Simulation summary

r²SCAN gives hexagonal chromium diboride [P63/mmc, no. 194] a formation energy per atom of -0.34 eV per atom. Experiment gives CrB2 (C32, hexagonal, P6/mmm) a formation enthalpy of -31 kcal/mol.

r²SCAN predicts that cubic W3Mo4Co [Im-3m, no. 229] has a modulus of rigidity (G) of 132 GPa and an E-modulus of 342 GPa.

PBEsol predicts that monoclinic MoTc2B2 [C2/m, no. 12] has a net magnetization of 0.00 Bohr magnetons per atom.

r²SCAN gives LiTlCd2FeS4 [P3m1] a volume of 23.0 Å³/atom.

r²SCAN gives SrCoMoN3 [P-1] a volume of 14.4 Å³/atom.

HSE06 predicts that hexagonal Ba2MgIrO6 [P63mc, no. 186] has a computed minimum direct band gap of 2.04 eV.

r2SCAN+U gives orthorhombic NbW3O8 [Fmmm, no. 69] a K_0 of 251 GPa.

HSE06 predicts that monoclinic GdBrCl [Pm, no. 6] has a computed minimum direct band gap of 1.27 eV.

r²SCAN gives triclinic Ni12Ga7GeAs4 [P1, no. 1] a theoretical density of 8.13 g/cm^3, a decomposition energy ΔE_d (compound minus competing phases) of 32 meV atom⁻¹, a cohesive energy per atom of 4.13 eV per atom and a density of states at the Fermi energy of 0.29 per eV per atom.

r2SCAN+rVV10 predicts that rhombohedral barium titanium borate [R-3, no. 148] has a volume of 11.9 Å³/atom.

r2SCAN+rVV10 gives VMoS4F [P-1] (remark: the magnetic order is undecided) a largest local moment of 1.21 μB and a spontaneous magnetization of 0.14 T.

r²SCAN predicts that the (10-16) surface of hexagonal Fe2CoSb3 [P63/mmc, no. 194] has a WF of 4.52 eV.

HSE06 gives rhombohedral Fe2AlMoO6 [R3, no. 146] a computed minimum direct band gap of 1.51 eV and a theoretical density of 5.50 g/cm^3.

r2SCAN+U predicts that TiO(OH) [Pnma] has a net magnetization of 0.00 Bohr magnetons per atom.

r2SCAN+rVV10 gives Sn3GeTe4 [R-3m] a theoretical density of 6.26 g/cm^3, a cohesive energy per atom of 3.24 eV per atom and a density of states at the Fermi energy of 0.172 per eV per atom.

r²SCAN predicts that monoclinic Ge2IrO6 [P21/c, no. 14] has a formation energy per atom of -1.51 eV per atom.

HSE06+D3 predicts that triclinic MgCr(CO3)2 [P-1, no. 2] has a volume of 9.6 Å³/atom.

r²SCAN gives TaNbC2 [P63/mmc] a K_0 of 324 GPa.

r²SCAN predicts that the (11-20) surface of trigonal NaAgF2 [P3m1, no. 156] has an ionisation energy of 5.81 eV.

r²SCAN predicts that Cr5C2Se [Cmmm] has a theoretical density of 5.83 g/cm^3, a decomposition energy ΔE_d (compound minus competing phases) of 118 meV atom⁻¹, a cohesive energy per atom of 4.46 eV per atom and a density of states at the Fermi energy of 0.36 per eV per atom.

r²SCAN gives trigonal CaPd5C3 [P-3, no. 147] (remark: the magnetic order is undecided) a net magnetization of 0.04 Bohr magnetons per atom.

r2SCAN+U gives triclinic FeVO3 [P-1, no. 2] a computed electronic band gap of 1.13 eV.

HSE06 predicts that monoclinic Na4MgIn2TiS8 [C2/m, no. 12] has a computed electronic band gap of 2.00 eV.

r2SCAN+U gives orthorhombic PrEuTiO4 [Pccn, no. 56] a theoretical density of 6.94 g/cm^3 and a decomposition energy ΔE_d (compound minus competing phases) of 22 meV atom⁻¹.